Simulation summary

hybrid DFT (HSE06) gives tantalum at the hafnium position next to aluminum at the zirconium position (Ta_{Hf}–Al_{Zr}) in hafnium zirconium oxide (HfZrO4) (space group Pc, no. 7) (polar orthorhombic phase, Hf and Zr in alternate (001) planes, charge +1, spin 1/2, about C1 symmetry, nucleus: Ta with 7 O at 1.93 to 2.22 Å, part of the defect, 3.25 Å from the atom with the most spin) (remark: transition-metal guests' couplings missed their lab check; a lower, rearranged state exists; the isotropic part lacks core polarization; in a test radical the isotropic part was over 25% off the all-electron value) an A_dip(¹⁸¹Ta) (A∥ = A_iso + 2A_dip) of 0.32 MHz. PBEsol on HSE06 geometries predicts that La on Hf's site next to Ta on Hf's site in HfO2 (space group Pca21) (charge +1, spin 1/2, about C1 symmetry, nucleus: Ta with 7 O at 1.93 to 2.24 Å, part of the defect, 5.1 Å from the atom with the most spin) (remark: transition-metal guests' couplings missed their lab check; a lower, rearranged state exists; the electron may be partly the host's own; the isotropic part lacks core polarization) has an A_dip(¹⁸¹Ta) (A∥ = A_iso + 2A_dip) of 0.19 MHz. PBEsol on HSE06 geometries gives interstitial Ta in α-Al2O3 (space group R-3c) (charge -1, spin 1, about C1 symmetry, nucleus: Ta with 5 O at 2.14 to 2.23 Å and 2 Al at 2.34 Å, part of the defect and with the most spin) (remark: transition-metal guests' couplings missed their lab check; this charge is never the stable one; the ground state is unsure; the orbital term is left out, and may be large; the isotropic part lacks core polarization) an A_dip(¹⁸¹Ta) (A∥ = A_iso + 2A_dip) of -10.5 MHz.